DFT results

crystal	symmetry	system	functional	remark	result
wurtzite AlN alloyed with Ga at 50% of the cation sites	-	stress-free, single Al24Ga24N48 special quasirandom structure, lowest-barrier path found without constraints for polarization reversal in 48 formula units	r2SCAN	not checked against measurements	ferroelectric switching barrier 102.1 meV per formula unit
a-SiO2 with 4.1 OH/nm²	-	reaction O-H* + O-InMe2* → (O)2InMe* + CH4 (later ligand exchange; following O-H* + InMe3 → O-InMe2* + CH4; the grafted In is bonded to one O of the surface), slab model with a 1.45 nm² lateral cell	ωB97M-V//r2SCAN+rVV10 with a CCSD(T) cluster correction	r2SCAN+rVV10 missed its lab check on barriers; one patch of a glass that a learned potential made	E_act 1.23 eV; activation energy of the reverse reaction starting from the adsorbed products 1.24 eV
reaction Cu(hfac)* → Cu(CF3C(O)CC(CF3)O)* + H* on Cu(111)	-	hfac: hexafluoroacetylacetonate	rev-vdW-DF2	this method missed its lab check	ETS − EIS, with the adsorbed reactant as initial state 2.49 eV
amorphous Si4O5N2	-	one Ne atom, at one cell's bottleneck, in a ring of 7 Si, 3 N and 4 O atoms, centred 2.17 Å from the nearest atom of the undisturbed glass, closest contact Ne to O 2.34 Å	PBE0-D3(BJ) on r2SCAN+rVV10 geometries	not checked against measurements; a learned potential made the glass; the top is approximate, as no saddle converged	permeation activation energy EP (maximum along the most favorable pathway through the glass, measured from the free gas) 0.91 eV; diffusion barrier (highest point on the lowest-barrier path through the glass, relative to the lowest-energy site) 0.95 eV
dissociative ionization of gaseous SOCl into SCl + O⁺ + 2 e⁻ by electron impact	-	-	r2SCAN-D4//ωB97X-D3(BJ)	not checked against measurements	thermodynamic threshold energy at 0 K 18.71 eV
(CH3)3CNH2(ads) → CH3C(CH2)(CH3)NH2(ads) + H(ads) on Ir(111) at a F precoverage of 11.6 nm⁻²	-	slab area 1.03 × 10⁻¹⁴ cm² per cell	r2SCAN+rVV10//rev-vdW-DF2	the same calculation in rev-vdW-DF2 missed its lab check on clean surfaces' barriers; any barrier to entering the layer is left out	TS energy vs. gas-phase reactant -3.55 eV
electron-induced ion-pair dissociation of gaseous SnCl2(AsH3) into AsH3⁺ and SnCl2⁻	-	-	CCSD(T)//ωB97X-D3(BJ)	not checked against measurements	thermodynamic threshold energy at 0 K 8.42 eV
Al(iPr-amd)(CH3)* dissociation on Al/Ni-terminated NiAl(110) (forming Al(CH3)* + iPr-amd*)	-	iPr-amd: N,N'-diisopropylacetamidinate	harmonic transition-state theory on RPBE//rev-vdW-DF2	DFT didn't follow the whole path	log10 of the forward rate constant in s⁻¹ at 200 °C 2.0; log10 of the forward rate constant in s⁻¹ at 300 °C 3.9; log10 of the forward rate constant in s⁻¹ at 400 °C 5.3; log10(k_rev/s⁻¹) at 300 °C, per site at unit coverages 6.9
a-InGaZnO (In:Ga:Zn = 3:2:1)	-	O atom (bonded to 1 In, 2 Ga and 1 Zn at 1.99 to 2.19 Å), pristine, quenched model 2	LAK on r2SCAN geometries	such values missed their lab check; a learned potential made the glass	¹⁷O quadrupolar coupling constant C_Q 3.25 MHz
F/RuAl(100) (CsCl type, Al termination, 1 adatom/cell)	-	lateral cell area of 142 Å²	r2SCAN	not checked against measurements; a wider cell would probably scatter more	share of surface-reflected electrons that conserve k∥ 0.99; interband reflection probability of electrons 0.03
ZrO2 (amorphous)	-	one H2 molecule, deepest energy well in a single cell, centered 2.15 Å from the closest atom of the undisturbed matrix, with a closest contact of 1.98 Å between H and O	rev-vdW-DF2 on r2SCAN+rVV10 geometries	not checked against measurements; a learned potential made the glass; for the intact gas, which may also react with the glass	solution energy E_sol (gas-phase reference, negative = bound) 0.39 eV
GaInO4Zn	P2/m	zinc interstitial, cation-ordered structure, lowest-energy configuration for each charge state	DD-r2SCAN	the same atoms are lower as another defect; not checked against measurements	Ω_rel for q = +2 with EF at the valence-band maximum 19.5 Å3; relaxation volume (charge state +2, electron reservoir at the CBM) 26.8 Å3; dE_f/dε_∥ ((001) biaxial strain, tension positive, charge state +2, EF = E_VBM) 179 meV/%; strain derivative of the defect formation energy under uniaxial tension along [100], charge state +2, Fermi level at the VBM 7 meV/%
the reaction Al(CH3)2ClF* → Al(CH3)2Cl* + F* on Al-terminated γ-TiAl(110)	-	-	harmonic transition-state theory on r2SCAN+rVV10//rev-vdW-DF2	the same calculation in rev-vdW-DF2 missed its lab check on barriers; the slab's lower magnetic state isn't used	log10 of the forward rate constant in s⁻¹ at 200 °C -0.5; log10 of the forward rate constant in s⁻¹ at 300 °C 1.9; log10 of the forward rate constant in s⁻¹ at 400 °C 3.7; log10(k_rev/s⁻¹) at 300 °C, per site at unit coverages 5.7
Ge(100)-(2×1), with one F on each dimer atom	-	etch step (*Ge)GeF3 + HF(g) → *GeH + GeF4(g) (HF breaking the last Ge-Ge back bond; once the site has reacted with 2 F2), 1.28 nm² cell	HSE06-D3(BJ)//r2SCAN+rVV10	not checked against measurements	reactant adsorption energy (negative if bound) -0.51 eV
HOCH2CH2OH → HOCH2CH2O + H (gas phase)	-	parent molecule: ethylene glycol	ωB97M-V//ωB97X-D3(BJ)	not checked against measurements	bond dissociation energy (BDE) at 0 K 4.38 eV
polar orthorhombic (Pca21) Hf0.25Zr0.75O2 with Sr on 3.12% of the cation sites and compensating vacancies on 1.56% of the O sites	-	stress-free, one quasi-random Zr24Hf7SrO63 cell	PBEsol	-	mean static k value at fixed strain 25.6; static dielectric tensor component ε11 at fixed strain, with 1 along the long axis a 22.2; ε22(0), electronic plus ionic, at fixed strain 27.3; static dielectric constant along the polar c axis at fixed strain 27.1
NO/β-Ga2O3(010) adsorption system, bare surface	-	undissociated, 0.73 molecules/nm²	r2SCAN+rVV10	the surface is metastable, as it has a lower form; a bond of the surface opens	surface deformation energy 4.15 eV; adsorbate distortion energy 2.14 eV; adsorbate-surface interaction energy E_int at the adsorbed geometry -7.21 eV; Ec^nl contribution to E_ads -0.16 eV; change in vibrational zero-point energy (ZPE) due to adsorption 0.09 eV; maximum adsorbate vibrational wavenumber (harmonic approximation) 1204 cm-1
an N vacancy with added F near the interface of SiO2 on the polar faces of GaN	-	1.3 Å into the GaN from interface 1, the Ga face, (0001), of GaN against SiO2	HISS	one site in one model; the defect moves or rebonds away from this site; its depth differs with its charge; not checked against measurements	F binding energy at fixed charge state q = +1 (free-atom reference, positive = bound) 4.09 eV
SiMe3Cl adsorbed on bare monoclinic HfO2(001)	-	coverage 0.95 per nm², reacted: split into SiC3H9 (on O) and Cl (on Hf), 1 Si-Cl bond opened	rev-vdW-DF2//r2SCAN+rVV10	not checked against measurements; the surface is metastable, as it has a lower form; other products may be lower	E_ads for reactive adsorption from the gas phase (negative if exothermic) -2.61 eV
the gas-phase dissociation Ti(OH)4 → Ti(OH)3 + OH	-	-	CCSD(T)//ωB97X-D3(BJ)	not checked against measurements	bond dissociation energy (BDE) at 0 K 4.58 eV
AlN	-	pair made of a hydrogen interstitial defect and a boron atom occupying an aluminum lattice site, charge-state-specific ground-state geometry	HSE06	not checked against measurements	lowest principal value of the defect elastic dipole, q = -1, Fermi energy at the valence-band maximum (expansion positive) -10.5 eV; intermediate principal value of the elastic dipole tensor (positive = expansive) for charge state -1, Fermi level at the VBM -3.1 eV; elastic dipole tensor, max. principal value (q = -1, EF at VBM, > 0 for expansion) 8.0 eV
otherwise H-covered Si(111)	-	band of the rock of SiH3 bonded to Si (2 modes per cell) at the reacting site after the step SiH4(g) → SiH3* + H* (at two neighbouring top atoms (bare Si and bare Si)), 1.2 nm² cell	rev-vdW-DF2	the product may have lower forms	intensity-weighted average harmonic wavenumber 504 cm-1
amorphous oxide of In and Ga in the atomic ratio 1:5	-	O atom (bonded to 3 Ga; 2.96 Å from the defect) at interstitial H (charge -1; as a hydroxyl; nearest metals Ga at 2.5 Å, Ga at 2.5 Å, Ga at 2.7 Å, Ga at 3.0 Å and Ga at 3.1 Å)	r2SCAN	not checked against measurements; a learned potential made the glass; metals trap two of the electrons, and in HSE06 such forms are almost never as stable as charge +1; includes a lasting rearrangement of the glass; without the cell's charged background, about 0.2 eV higher per unit of positive charge; with the core hole its sign may differ	O 1s binding energy shift in the initial-state approximation, relative to the O mean in the pristine film -0.74 eV; initial-state chemical shift of the O 1s XPS binding energy from the same atom's defect-free value -0.04 eV
SiCl3N(CH3)2 adsorbed on the Si-terminated C54 TiSi2(111) surface	-	-	rev-vdW-DF2	this method missed its lab check on binding energies	harmonic free energy of adsorption at 10 Pa and 200 °C 0.69 eV; harmonic free energy of adsorption at 10 Pa and 300 °C 0.96 eV; harmonic free energy of adsorption at 10 Pa and 400 °C 1.23 eV
Co(tmeda)Cl2 adsorbed on Co/Si-terminated CoSi(100)	-	tmeda: tetramethylethylenediamine	optB88-vdW//rev-vdW-DF2	the same calculation in rev-vdW-DF2 missed its lab check	binding energy to the surface (negative if bound) -3.66 eV; formation energy E_f with respect to solid cobalt and gaseous CH4, NH3, HCl and H2 1.17 eV
pair of neutral Al and Sc atoms in vacuum	-	lowest-energy state found, separate α and β spatial orbitals	scalar-relativistic Hartree-Fock	unlike r2SCAN's	2M_S at R = 0.8 Å 2; 2M_S at R = 1.1 Å 4; 2M_S at R = 1.6 Å 2; 2M_S at R = 1.8 Å 4; 2M_S at R = 2 Å 4; 2M_S at R = 2.4 Å 4
alpha-Al2O3	-	palladium interstitial defect	DD-RSH-CAM	a lower state may be missing; this method missed its lab check on levels	luminescence band width at 300 K for capture of an electron by the defect with charge +2 0.92 eV
CH2C(O)CHCO adsorbate on Ru(0001)	-	-	RPBE//rev-vdW-DF2	the same calculation in rev-vdW-DF2 missed its lab check	E_form (ref. CH4(g), H2O(g), H2(g)) 5.71 eV
CH2CHC(O)CHCHCHCH + O → CH2CHC(O)CHCHCHC + OH reaction with all species adsorbed on Ni(111)	-	-	optB88-vdW//rev-vdW-DF2	not checked against measurements; close to its periodic image, so may depend on the cell's size	ΔE of reaction with adsorbates at infinite separation 0.20 eV
bixbyite In2O3	Ia-3	Ba on In's site, on the 8a site with 6 O neighbours at a mean 2.18 Å, with the pure elements as reservoirs	r2SCAN with HSE06 band edges	not converged with the cell's size; not checked against measurements	ΔHf (EF = E_VBM + Eg/2) 1.24 eV; ground-state defect charge for EF − EV = Eg/2 -1 e
amorphous In-Ga-Zn oxide (In:Ga:Zn = 5:1:6)	-	In atom (bonded to 5 O; to 6 O without the defect; 3.30 Å from the defect) at an O vacancy (charge 0; the missing O was bonded to 2 In and 1 Ga; nearest metals Ga at 1.5 Å, In at 1.8 Å, Zn at 3.2 Å, In at 3.3 Å and Zn at 3.4 Å)	r2SCAN	not checked against measurements; a learned potential made the glass; includes a lasting rearrangement of the glass; with the core hole its sign may differ	In 1s binding energy shift in the initial-state approximation, relative to the In mean in the pristine film 0.16 eV; initial-state chemical shift of the In 1s XPS binding energy from the same atom's defect-free value -0.37 eV
gas-phase addition pathway from MoO2Cl2 + BH3 to MoH(O)(BH2O)Cl2	-	-	PW6B95-D3(BJ)//ωB97X-D3(BJ)	not checked against measurements	enthalpy change from reactants to products at 298 K -85.8 kJ mol⁻¹